DFT results

Within r²SCAN, InB3P3Sb (P3m1, trigonal) (remark: without LO-TO splitting) is found to have a highest phonon wavenumber at q = 0 (without LO–TO splitting) of 717 cm⁻¹.
Within DFT-LDA, Mg2CuSn (F-43m, cubic) is found to have a theoretical bandgap energy of 0.00 eV.
Mg2CdSc6In3 (C2/m, monoclinic) (under biaxial strain of +2.4% in the (100) plane) was studied in HISS, where its cell volume per atom equals 23.1 Å³ per atom.
TaCuGe2 (P4/mmm, tetragonal) was studied in GGA-PBEsol, where its bulk modulus B0 equals 152 GPa.
Within LDA (VWN)+SOC, Y2NiIn (P4/mmm, tetragonal) is found to have a density of states within about 0.2 eV of the Fermi energy of 0.681 states/eV per atom.
Sc3GaAlN5 (R3m) was studied in r²SCAN, where its theoretical direct band gap equals 3.008 eV.
PbBrI (R-3m, rhombohedral) was studied in PET-OMAD-S+D3(BJ) (machine-learned potential), where its cell volume per atom equals 35.1 Å³ per atom.
NaSr2AcTe2Se2 (P2/m) (+1% uniaxial strain along [010]) was studied in GGA-PBEsol, where its energy difference ΔE with respect to the unstrained lattice equals 0.579 meV/atom and its axial stress under uniaxial loading (tensile positive) equals 0.569 GPa.
PbCdSSe (P63mc, hexagonal) (fixed HgCdSSe cell) was studied in HSE, where its mean nearest-neighbor separation equals 2.524 Å and its mean distance d_avg of the 4 nearest atoms from the Pb site equals 2.715 Å.
La6As2SbBi3 (C2/m, monoclinic) (at p = 6 GPa) was studied in optB88-vdW, where its theoretical bandgap energy equals 0.00 eV.
Within HSE, ordered Hf0.5Ti0.5SiC2 (P3m1, trigonal) (remark: without LO-TO splitting) is found to have a highest phonon wavenumber at q = 0 (without LO–TO splitting) of 851 cm⁻¹.
Hf3NbCN3 (Pmmm, orthorhombic) (fixed Hf3ZrCN3 cell) was studied in GGA-PBEsol, where its density of states within about 0.2 eV of the Fermi energy equals 0.314 states/eV per atom.
Within r²SCAN, Hf2NbV5S12 (P1, triclinic) (under biaxial strain of +3.6% in the (001) plane) is found to have a theoretical direct band gap of 0.758 eV.
Cu2ZnSiSSe3 (Cm, monoclinic) (under biaxial strain of +0.8% in the (001) plane) was studied in PET-OMat-S+D3(BJ) (machine-learned potential), where its minimum optical phonon frequency ω_min at the Γ point (imaginary modes negative) equals 58.02 cm⁻¹.
InCu3S2 (C2/m, monoclinic) was studied in r²SCAN, where its average electron effective mass equals 0.39 m0.
LaSc2S3 (P-3m1, trigonal) was studied in DFT-LDA, where its cell volume per atom equals 18.9 Å³ per atom.